Compound & Symmetry & System & Method & Remark & Result & measured \\
\hline
monoclinic Bi2OS2 & C2/m & - & r2SCAN+rVV10 & - & largest principal value of the r2SCAN BTE lattice thermal conductivity tensor at 300 K 4.55 W/mK & - \\
rhombohedral Pd4Ga3Ge & R3 & - & revTPSS & - & magnetic moment per atom 0.00 μB/atom & - \\
Heusler Co2MnSb & Fm-3m & (110) surface & DFT (r2SCAN) & - & WF 4.36 eV & - \\
Zr6ON & R32 & - & DFT (r2SCAN) & - & atomic volume 18.1 Å³/atom & - \\
cubic Sc3MgN & Pm-3m & - & DFT (r2SCAN) & - & magnetic moment per atom 0.00 μB/atom & - \\
trigonal MgCdSeS & P3m1 & - & AMSET without the carriers' screening of phonons (r2SCAN's bands fitted to HSE06's, with spin-orbit coupling) & - & AMSET electron drift mobility at T = 600 K 69 cm² V⁻¹ s⁻¹; AMSET-calculated power factor (PF) at 600 K, maximised over electron concentration 3.1 μW/(cm K²); Seebeck coefficient calculated with AMSET at 600 K and an electron concentration of 10¹⁹ cm⁻³ -184 uV/K; ZT at optimal n-type doping (T = 600 K, assumed κ_L) 0.16; AMSET-calculated n-type mobility at 600 K along the axis with the second-highest mobility 69 cm² V⁻¹ s⁻¹; polar optical phonon scattering rate of electrons in the pure crystal at 600 K 120.9 per ps & - \\
CaFe2O4-type CaCo2O4 & - & - & DD-r2SCANH & - & offset of the lowest direct gap above the band gap computed with DD-r²SCANH 0.00 eV & - \\
cubic RhSbS & P213 & - & r2SCAN+D4 & - & magnetic moment per atom 0.00 μB/atom & - \\
SrMg14ZnO16 & P4/mmm & - & hybrid DFT (HSE06) & - & formation energy -2.62 eV per atom & - \\
orthorhombic Sr2CaSn5 & Cmcm & (111)-oriented surface & DFT (r2SCAN) & - & WF 3.11 eV & - \\
Cu2MgSiSe2S2 & Pmn21 & temperature: 300 & Boltzmann equation in r2SCAN & - & directionally averaged lattice thermal conductivity κ_L at 300 K from the r2SCAN phonon BTE 3.92 W/mK; lowest principal lattice thermal conductivity at 300 K from the phonon Boltzmann equation with r2SCAN force constants 3.17 W/mK; ratio of maximum to minimum directional lattice thermal conductivity at 300 K from the Boltzmann transport equation with the r2SCAN functional 1.46; average relative linewidth ⟨Γ/ω⟩ at 300 K from the r2SCAN phonon Boltzmann equation 2.69 %; ratio of coherence conductivity κ_c to total lattice thermal conductivity κ_L at 300 K (BTE with the r2SCAN functional) 4.04 % & - \\
orthorhombic PdTe4 & Pmna & (010)-oriented surface & r2SCAN+rVV10 & - & WF 5.03 eV & - \\
Sr3In2 & I4/mmm & - & r2SCAN+rVV10 & - & magnetic moment per atom 0.00 μB/atom & - \\
Hf2Zn3 & Cmcm & (131) surface & DFT (r2SCAN) & - & WF 4.24 eV & - \\
GaVF6 & R-3 & - & r2SCAN+rVV10 & the magnetic order is undecided & maximum local magnetic moment 1.54 μ_B; saturation magnetization 0.25 T; E(lowest non-FM order) − E(FM) 0.0 meV per magnetic atom & - \\
defect chalcopyrite CdGa2Te4 & I-4 & - & r2SCAN+rVV10 & - & density 5.66 g cm⁻³; decomposition energy (negative if stable) -16 meV/atom; cohesive energy of the solid 2.93 eV per atom & density = 5.77 g/cm³ (defect chalcopyrite) \\